Simulation summary

Q: What does r²SCAN+rVV10 give for the ligand transfer F* + HI → I* + HF, which hands I to a top Hf atom (originally bonded to 5 F and 3 O) on fluorinated monoclinic HfO2(-111), with 18.3 F per nm² (1.31 nm² cell) (remark: the starting site has a lower form; the surface is metastable, as it has a lower form)?
A: The length of the I–Hf bond formed in the reaction, in the product geometry is 2.76 angstrom.

Task: estimate the RPBE on r²SCAN geometries result for the midpoint of the slip by 1/6[11-2] on (111) in a random fcc Cu0.917Ga0.083 alloy (without segregation) (remark: not checked against measurements).
Answer: GSF energy 128 mJ/m²

Task: estimate the B3LYP-D4/C-PCM with no outer waters result for [Ru(HO2)2(OH)(H2O)3]⁰(aq) (octahedral, doublet, ligand bound by 2 O, protonated at O ×2; ligand, in any protonation state: peroxide).
Answer: O-H bond distance (most positive H) 0.972 angstrom, zero-point energy 324.4 kJ/mol and co-ordination number of the ruthenium centre 6

Q: What does HSE06 ΔSCF on r²SCAN+rVV10 geometries give for a surface N atom (bonded to 3 Si; 2.9 Å below the surface's top heavy atom; one of 12 alike) of (0001) face of beta-Si3N4 bearing 6.0 NH2 and 6.0 NH species per square nanometre (remark: its lab check passed, but had no case like this)?
A: The N 1s core-electron binding energy (CEBE) relative to vacuum after calibration to a single measured line is 400.66 eV.

Q: What does r2SCAN meta-GGA give for the Σ59 (553)[1-10] symmetric tilt grain boundary in fcc Ir?
A: The site-to-nucleus distance of the largest interstitial site is 2.18 angstrom.

Task: estimate the DD-PBE0 on HSE06 geometries result for interstitial H next to interstitial H in alpha-quartz SiO2 in P3221 (charge -1, spin 1/2, about C2 symmetry, nucleus: O with 2 Si at 1.61 Å, 3.07 Å from the atom with the most spin, mean of 2 alike) (remark: this charge is never the stable one).
Answer: ¹⁷O Fermi contact term -1.21 MHz, ¹⁷O anisotropic hfi parameter (A∥ − a)/2 -0.60 MHz, e²qQ/h for ¹⁷O -5.53 MHz and Voronoi spin population of the atom 0.003 electrons

Q: What does transition-state theory on rev-vdW-DF2//r²SCAN+rVV10 give for the reaction C6H9* + H2 → hexyne + H* at a full inhibitor layer of 3-hexyne (bound by hexyne → C6H9* + ½ H2; 2.8 per nm²) on TiN (100), bare (1.78 nm² slab cell, gas phase at 10 Pa) (remark: r2SCAN+rVV10 missed its lab check on layers' densities and losses; the loss may only thin the layer)?
A: The log10(r_net / s⁻¹) per site at 150 °C, competing reactions neglected is -3.3, the log10(r_net / s⁻¹) per site at 250 °C, competing reactions neglected is -2.2, the log10(r_net / s⁻¹) per site at 350 °C, competing reactions neglected is -1.4 and the log10(r_net / s⁻¹) per site at 450 °C, competing reactions neglected is -0.9.

Q: What does r²SCAN+rVV10 on r²SCAN geometries give for one impact of a neutral 50 eV Ar atom on (2×1)-reconstructed silicon (100) surface with one fluorine atom bonded to each dimer atom (incident along the normal, on a line that passes 1.31 Å from Si 2.5 Å below the top and 0.63 Å from Si 3.9 Å below the top, slab at 0 K, at the moment of the greatest force on the projectile) (remark: not checked against measurements; one trajectory, not a mean)?
A: The potential energy V (zero for the slab at rest with the projectile far away) is 23.28 eV.

Q: What does r²SCAN ΔSCF on r²SCAN+rVV10 geometries give for an O atom (bonded to 2 Si of the surface; one of 2 alike) of reacted O2 (split into 2 × O (on Si)) on CoSi2(111) (bare, Si-Co-Si termination) (surface coverage 0.91 nm⁻²) (remark: its lab check passed, but had no case like this; other products may be lower)?
A: The Fermi-referenced O 1s XPS binding energy calibrated to a single measured peak is 530.17 eV.

Q: What does PBEsol + Boltzmann transport with a constant relaxation time give for GeP3 in R-3m (geometry optimized at the r²SCAN level) (remark: the same calculation in r2SCAN missed its lab check on Hall coefficients for a constant mean free path)?
A: The ordinary low-field Hall coefficient RH for B ∥ a at 295 K (negative for electrons) is -5.14 ×10⁻¹⁰ m³/C, the ordinary Hall coefficient R0 in the low-field limit (T = 295 K, H ∥ c, negative for electrons) is -4.49 ×10⁻¹⁰ m³/C and the ordinary RH at 295 K (low-field limit, directional average, negative if electron-like) is -4.93 ×10⁻¹⁰ m³/C.

Q: What does HISS give for a C vacancy near the interface of SiO2 on the (0001) and (000-1) faces of 4H-SiC (depth 3.1 Å in 4H-SiC from interface 2, C-face (000-1) 4H-SiC/SiO2, 4-fold Si-coordinated site) (remark: one site in one model; the same calculation in HSE06 missed its lab check)?
A: The Et − Ev (+2/+1), 4H-SiC is 1.62 eV and the Et − Ev (-1/-2), 4H-SiC is 3.25 eV.

Task: estimate the r²SCAN+rVV10 result for SiH2(NMe2)2 adsorbed on Ru(0001), with a full layer of H in fcc hollows (coverage 0.99 per nm², intact).
Answer: energy cost of deforming the surface to its adsorbed geometry 0.01 eV, molecular deformation energy on adsorption 0.05 eV, interaction energy between the deformed adsorbate and the deformed surface -0.70 eV and non-local van der Waals contribution to the adsorption energy -0.49 eV

Q: What does r²SCAN+rVV10 on rescaled r²SCAN geometries give for a He_i center in Rh in Fm-3m (minimum-energy configuration, He dissolved from the elemental gas) (remark: not checked against measurements)?
A: The E_sol (no ZPE) is 5.17 eV and the heat of solution with the ZPE correction calculated in r2SCAN is 5.26 eV.

Task: estimate the r2SCAN meta-GGA result for ordered Sn-for-Ge substitution (1 per 2 Ge sites) in Ge in Fd-3m (charge-neutral GeSn cell with F-43m symmetry, sheared on the (111) plane in the [11-2] direction, remaining stresses relaxed to zero).
Answer: shortest Ge–Sn bond length at peak stress among bonds present in the unstrained crystal 2.64 angstrom and longest Ge-Sn distance at maximum stress among pairs that are neighbours in the undeformed lattice 2.71 angstrom

Task: estimate the RPBE on r²SCAN geometries result for amorphous Ru50Ta50 with one added Ir atom (geometry-optimized from the largest cavities, site average) (remark: the same calculation in r2SCAN missed its lab check; a learned potential made the glass; single hops understate the barrier to diffusion).
Answer: minimum single-hop barrier 0.96 eV

Q: What does DD-PBE0 give for N_O in a-InGaZnO4 (where the host O had bonds of 1.89, 2.07, 2.13 and 2.15 Å to Ga, Zn, In and Zn, respectively) (remark: a learned potential made the glass; not checked against measurements, and a related check on crystals missed; one site in one model)?
A: The transition level (+/-) below Ec is 1.04 eV and the transition level (+/-) above Ev is 2.39 eV.